According to PBEsol, Ta2O5 (tantalum(V) oxide) (Cmmm) (+1% (100) biaxial strain) has an energy relative to the unstrained structure of 4.056 meV per atom and a half-trace of the in-plane stress tensor (compression negative) of 4.875 GPa.
At the PBE level, WVO4 (Cmmm) (AFM stacking of FM (001) layers) shows an average volume per atom of 10.8 Å3/atom.
At the MACE-MPA-0 (machine-learned potential) level, SnGeSiO6 (P2) shows an average volume per atom of 17.6 Å3/atom.
At the PBEsol level, Si3C2Ge (Imm2) shows a longest center-to-vertex distance in the C coordination polyhedron of 1.929 Å.